Calculated properties

Calculations on the (11-20) face of Mo₄C₃ (R3m) (7.5 Å thin film) with r2SCAN yield a surface energy per unit area of 2.7 J/m². Calculations on Lu substituting for Sc in ScIrRh6 (Fm-3m) (1 in 4) with BLYP yield a near-Fermi-level density of states (DOS, window half-width ≈ 0.4 eV) of 0.938 states/eV per atom. Calculations on Ga₃AlN₂P₂ (Amm2) with r2SCAN+rVV10+SOC yield a computed E_LUMO − E_HOMO of 0.000 eV. With PBEsol, we obtain for Ba₂PbCaSe₃S (P1) an atomic volume of 30 Å³ per atom.